Calculated properties

C7H10O5 (No. 4) by MS-PBEl → electron effective mass m* 4.01 m_0